{"compound": "the reaction CoHCl* + H* → CoCl* + H2* on Co(0001)", "method": "harmonic transition-state theory on r2SCAN+rVV10//rev-vdW-DF2", "remark": "the same calculation in rev-vdW-DF2 missed its lab check on barriers; only an estimate, as no saddle converged", "log₁₀(k1/s⁻¹), forward step, per site with θ = 1 for each adsorbed reactant, T = 200 °C": 2.7, "log₁₀(k1/s⁻¹), forward step, per site with θ = 1 for each adsorbed reactant, T = 300 °C": 4.8, "log₁₀(k1/s⁻¹), forward step, per site with θ = 1 for each adsorbed reactant, T = 400 °C": 6.2, "log10 kb (s⁻¹ per site, unit coverages) at 300 °C": 9.8}
{"compound": "surface reaction BH₂_ads → BH_ads + H_ads on single-crystal Mo(110)", "method": "harmonic transition-state theory on optB88-vdW//rev-vdW-DF2", "remark": "the same calculation in rev-vdW-DF2 missed its lab check on barriers", "log10 of the forward rate constant in s⁻¹ at 200 °C": 9.2, "log10 of the forward rate constant in s⁻¹ at 300 °C": 9.9, "log10 of the forward rate constant in s⁻¹ at 400 °C": 10.4, "log10 kb (s⁻¹ per site, unit coverages) at 300 °C": 10.6}
{"compound": "the reaction SiH3SiH* → SiH3* + SiH* on Si-terminated TiSi(210) (axes b < c < a)", "method": "harmonic transition-state theory on RPBE//rev-vdW-DF2", "log10 of the forward rate constant in s⁻¹ at 200 °C": 7.4, "log10 of the forward rate constant in s⁻¹ at 300 °C": 8.3, "log10 of the forward rate constant in s⁻¹ at 400 °C": 9.0, "log10 kb (s⁻¹ per site, unit coverages) at 300 °C": 10.2}
{"compound": "bond scission in SiCl₃N(CH₃)₂* yielding SiCl₂N(CH₃)₂* + Cl* on hexagonal MoSi₂(101̄1) terminated by Si atoms", "method": "harmonic transition-state theory on rev-vdW-DF2", "remark": "this method missed its lab check on barriers; the saddle is mainly another motion than the bond's breaking", "log10 of the forward rate constant in s⁻¹ at 200 °C": 4.0, "log10 of the forward rate constant in s⁻¹ at 300 °C": 5.3, "log10 of the forward rate constant in s⁻¹ at 400 °C": 6.1, "log10 kb (s⁻¹ per site, unit coverages) at 300 °C": -3.2, "common logarithm of the reaction probability per molecule striking the surface from the gas at 300 °C": -6.8}
{"compound": "the reaction CH3OH* → CH3* + OH* on Al-terminated Al3Ti(110)", "method": "harmonic transition-state theory on optB88-vdW//rev-vdW-DF2", "remark": "the same calculation in rev-vdW-DF2 missed its lab check on barriers", "log10 of the forward rate constant in s⁻¹ at 200 °C": 3.0, "log10 of the forward rate constant in s⁻¹ at 300 °C": 4.9, "log10 of the forward rate constant in s⁻¹ at 400 °C": 6.2, "log10 kb (s⁻¹ per site, unit coverages) at 300 °C": -8.2, "common logarithm of the reaction probability per molecule striking the surface from the gas at 300 °C": -5.4}
{"compound": "AlH₃(N(CH₃)₃)* → AlH₂(N(CH₃)₃)* + H* on Al/Ni-terminated NiAl(110)", "method": "harmonic transition-state theory on optB88-vdW//rev-vdW-DF2", "remark": "the same calculation in rev-vdW-DF2 missed its lab check on barriers", "log10 of the forward rate constant in s⁻¹ at 200 °C": 12.2, "log10 of the forward rate constant in s⁻¹ at 300 °C": 12.4, "log10 of the forward rate constant in s⁻¹ at 400 °C": 12.5, "log10 kb (s⁻¹ per site, unit coverages) at 300 °C": 11.5, "common logarithm of the reaction probability per molecule striking the surface from the gas at 300 °C": 0.0}
{"compound": "C₂H₅(a) → CH₃(a) + CH₂(a) at the Al-terminated Al₃Ta(110) surface", "method": "harmonic transition-state theory on rev-vdW-DF2", "remark": "this method missed its lab check on barriers", "log10 of the forward rate constant in s⁻¹ at 200 °C": -7.6, "log10 of the forward rate constant in s⁻¹ at 300 °C": -4.0, "log10 of the forward rate constant in s⁻¹ at 400 °C": -1.4, "log10 kb (s⁻¹ per site, unit coverages) at 300 °C": -3.6}
{"compound": "formation of MoCl₃* and O* from MoOCl₃* on the Mo/N-terminated β-Mo₂N(001) slab", "method": "harmonic transition-state theory on r2SCAN+rVV10//rev-vdW-DF2", "remark": "the same calculation in rev-vdW-DF2 missed its lab check on barriers; it probably has a faster way to split", "log10 of the forward rate constant in s⁻¹ at 200 °C": -5.0, "log10 of the forward rate constant in s⁻¹ at 300 °C": -1.7, "log10 of the forward rate constant in s⁻¹ at 400 °C": 0.6, "log10 kb (s⁻¹ per site, unit coverages) at 300 °C": 6.1, "common logarithm of the reaction probability per molecule striking the surface from the gas at 300 °C": 0.0}
{"compound": "loss of one I atom from adsorbed SiCl₂I₂ to the surface, forming SiCl₂I* and I*, on Si-terminated WSi₂(112) in the tetragonal phase", "method": "harmonic transition-state theory on RPBE//rev-vdW-DF2", "remark": "an adsorbate has partly split", "log10 of the forward rate constant in s⁻¹ at 200 °C": 11.5, "log10 of the forward rate constant in s⁻¹ at 300 °C": 11.6, "log10 of the forward rate constant in s⁻¹ at 400 °C": 11.6}
{"compound": "the reaction cyclo[CH2CH2CHCHCH2CHCHCH]* → cyclo[CCH2CH2CHCHCH2CHCH]* + H* on Rh(211)", "method": "harmonic transition-state theory on r2SCAN+rVV10//rev-vdW-DF2", "remark": "the same calculation in rev-vdW-DF2 missed its lab check on barriers; the slab's lower magnetic state isn't used", "log10 of the forward rate constant in s⁻¹ at 200 °C": 10.6, "log10 of the forward rate constant in s⁻¹ at 300 °C": 11.0, "log10 of the forward rate constant in s⁻¹ at 400 °C": 11.3, "log10 kb (s⁻¹ per site, unit coverages) at 300 °C": 6.9}
{"compound": "reaction SiH₃CH₂CHCH₂* → CH₂CHCH₂* + SiH₃* on Si-terminated MnP-type RhSi(011) (axes b < a < c)", "method": "harmonic transition-state theory on rev-vdW-DF2", "remark": "this method missed its lab check on barriers; it probably has a faster way to split", "log10 of the forward rate constant in s⁻¹ at 200 °C": -3.2, "log10 of the forward rate constant in s⁻¹ at 300 °C": -0.2, "log10 of the forward rate constant in s⁻¹ at 400 °C": 1.9, "log10 kb (s⁻¹ per site, unit coverages) at 300 °C": -9.1, "common logarithm of the reaction probability per molecule striking the surface from the gas at 300 °C": -10.0}
{"compound": "reaction Ru(Me-amd)2(CO)2* + O* → Ru(Me-amd)2(CO)* + CO2* on Ru(10-11)", "system": "Me-amd: N,N'-dimethylacetamidinate", "method": "harmonic transition-state theory on optB88-vdW//rev-vdW-DF2", "remark": "the same calculation in rev-vdW-DF2 missed its lab check on barriers; only an estimate, as no saddle converged", "log₁₀(k1/s⁻¹), forward step, per site with θ = 1 for each adsorbed reactant, T = 200 °C": -4.4, "log₁₀(k1/s⁻¹), forward step, per site with θ = 1 for each adsorbed reactant, T = 300 °C": -1.4, "log₁₀(k1/s⁻¹), forward step, per site with θ = 1 for each adsorbed reactant, T = 400 °C": 0.8, "log10 kb (s⁻¹ per site, unit coverages) at 300 °C": 3.1}
{"compound": "decomposition of adsorbed W(CH₃)₃ to adsorbed W(CH₃)₂ and adsorbed CH₃ on the W(110) surface", "method": "harmonic transition-state theory on rev-vdW-DF2", "remark": "this method missed its lab check on barriers", "log10 of the forward rate constant in s⁻¹ at 200 °C": 10.7, "log10 of the forward rate constant in s⁻¹ at 300 °C": 11.0, "log10 of the forward rate constant in s⁻¹ at 400 °C": 11.3, "log10 kb (s⁻¹ per site, unit coverages) at 300 °C": 2.9}
{"compound": "elementary step SiI₂CH₂CHCH₂* → SiICH₂CHCH₂* + I* on the Ni-terminated (100) surface of δ-Ni₂Si (axes b < a < c)", "method": "harmonic transition-state theory on optB88-vdW//rev-vdW-DF2", "remark": "the same calculation in rev-vdW-DF2 missed its lab check on barriers", "log10 of the forward rate constant in s⁻¹ at 200 °C": 12.1, "log10 of the forward rate constant in s⁻¹ at 300 °C": 12.1, "log10 of the forward rate constant in s⁻¹ at 400 °C": 12.2, "log10 kb (s⁻¹ per site, unit coverages) at 300 °C": 9.6}
{"compound": "the reaction (Cp)* → cyclo[CCHCHCHCH]* + H* on Si-terminated CoSi2(111) precovered with 16.1 Si per nm²", "system": "1.12 nm² cell", "method": "harmonic transition-state theory on rev-vdW-DF2", "remark": "this method missed its lab check on clean surfaces' barriers; the barrier may be too high, as the path starts above the reactants' lowest state", "log10 of the forward rate constant in s⁻¹ at 200 °C": -0.8, "log10 of the forward rate constant in s⁻¹ at 300 °C": 1.8, "log10 of the forward rate constant in s⁻¹ at 400 °C": 3.6, "log10 kb (s⁻¹ per site, unit coverages) at 300 °C": 3.1}
{"compound": "reaction Ti(C6H6)* → Ti* + C6H6* on Al-terminated γ-TiAl(110)", "method": "harmonic transition-state theory on RPBE//rev-vdW-DF2", "remark": "may include the slab's own magnetism", "log10 of the forward rate constant in s⁻¹ at 200 °C": -8.0, "log10 of the forward rate constant in s⁻¹ at 300 °C": -4.2, "log10 of the forward rate constant in s⁻¹ at 400 °C": -1.4}
{"compound": "surface reaction CH₃CHCH_ads → CH₃CCH_ads + H_ads on single-crystal Cu(111)", "method": "harmonic transition-state theory on RPBE//rev-vdW-DF2", "log10 of the forward rate constant in s⁻¹ at 200 °C": 3.0, "log10 of the forward rate constant in s⁻¹ at 300 °C": 4.7, "log10 of the forward rate constant in s⁻¹ at 400 °C": 5.9, "log10 kb (s⁻¹ per site, unit coverages) at 300 °C": 6.4}
{"compound": "reaction Ni(CH2CHCH2)(Cp)* → Ni(CH2CHCH2)* + (Cp)* on Ni/Si-terminated NiSi(010) (axes b < a < c)", "method": "harmonic transition-state theory on RPBE//rev-vdW-DF2", "remark": "the path may rise further; only an estimate, as no saddle converged", "log10 of the forward rate constant in s⁻¹ at 200 °C": 10.9, "log10 of the forward rate constant in s⁻¹ at 300 °C": 11.2, "log10 of the forward rate constant in s⁻¹ at 400 °C": 11.4, "log10 kb (s⁻¹ per site, unit coverages) at 300 °C": -4.2, "common logarithm of the reaction probability per molecule striking the surface from the gas at 300 °C": -1.8}
{"compound": "the reaction Al(C2H5)(Cp)* → Al(Cp)* + C2H5* on Al/Sc-terminated Al3Sc(111)", "method": "harmonic transition-state theory on RPBE//rev-vdW-DF2", "log10 of the forward rate constant in s⁻¹ at 200 °C": 5.7, "log10 of the forward rate constant in s⁻¹ at 300 °C": 6.8, "log10 of the forward rate constant in s⁻¹ at 400 °C": 7.6, "log10 kb (s⁻¹ per site, unit coverages) at 300 °C": 4.4}
{"compound": "CHOH* -> HCO* + H* on PtSi(011) with Si termination, in the b < a < c setting", "method": "harmonic transition-state theory on RPBE//rev-vdW-DF2", "log10 of the forward rate constant in s⁻¹ at 200 °C": 9.8, "log10 of the forward rate constant in s⁻¹ at 300 °C": 10.3, "log10 of the forward rate constant in s⁻¹ at 400 °C": 10.6, "log10 kb (s⁻¹ per site, unit coverages) at 300 °C": 4.5}
{"compound": "the reaction Al(N(CH3)2)Cl2* → Al(N(CH3)2)Cl* + Cl* on Al-terminated RuAl(100)", "method": "harmonic transition-state theory on r2SCAN+rVV10//rev-vdW-DF2", "remark": "the same calculation in rev-vdW-DF2 missed its lab check on barriers", "log10 of the forward rate constant in s⁻¹ at 200 °C": 6.0, "log10 of the forward rate constant in s⁻¹ at 300 °C": 7.3, "log10 of the forward rate constant in s⁻¹ at 400 °C": 8.2, "log10 kb (s⁻¹ per site, unit coverages) at 300 °C": 12.0, "common logarithm of the reaction probability per molecule striking the surface from the gas at 300 °C": 0.0}
{"compound": "the reaction C2H6* → 2 CH3* on Ir(111)", "method": "harmonic transition-state theory on r2SCAN+rVV10//rev-vdW-DF2", "remark": "the same calculation in rev-vdW-DF2 missed its lab check on barriers; only an estimate, as no saddle converged", "log10 of the forward rate constant in s⁻¹ at 200 °C": -6.9, "log10 of the forward rate constant in s⁻¹ at 300 °C": -3.9, "log10 of the forward rate constant in s⁻¹ at 400 °C": -1.8, "log10 kb (s⁻¹ per site, unit coverages) at 300 °C": -4.9, "common logarithm of the reaction probability per molecule striking the surface from the gas at 300 °C": -15.0}
{"compound": "surface step AlF* + H* → Al* + HF* on the Al/Rh-terminated RhAl(110) surface", "method": "harmonic transition-state theory on optB88-vdW//rev-vdW-DF2", "remark": "the same calculation in rev-vdW-DF2 missed its lab check on barriers; no saddle was found on the path", "log₁₀(k1/s⁻¹), forward step, per site with θ = 1 for each adsorbed reactant, T = 200 °C": -13.1, "log₁₀(k1/s⁻¹), forward step, per site with θ = 1 for each adsorbed reactant, T = 300 °C": -8.2, "log₁₀(k1/s⁻¹), forward step, per site with θ = 1 for each adsorbed reactant, T = 400 °C": -4.7}
{"compound": "the reaction H2* + F* → HF* + H* on N/Ti-terminated TiN(100)", "method": "harmonic transition-state theory on RPBE//rev-vdW-DF2", "remark": "freeing the products takes more than this barrier; DFT didn't follow the whole path; a reactant or product has no intact minimum", "log₁₀(k1/s⁻¹), forward step, per site with θ = 1 for each adsorbed reactant, T = 200 °C": -3.0, "log₁₀(k1/s⁻¹), forward step, per site with θ = 1 for each adsorbed reactant, T = 300 °C": -0.4, "log₁₀(k1/s⁻¹), forward step, per site with θ = 1 for each adsorbed reactant, T = 400 °C": 1.4}